Calculated properties

Calculations on the (201) surface of GeSiSe3 in C2/m with r2SCAN+D4 yield a surface energy of 0.24 J/m².